compound; symmetry; functional; electronic permittivity; lowest optical vibration at Γ [cm⁻¹]; highest vibration at Γ, with the longitudinal shift [cm⁻¹]
Pb2BiNbO6; R3; DFT-HSE06; 5.22; 44; 790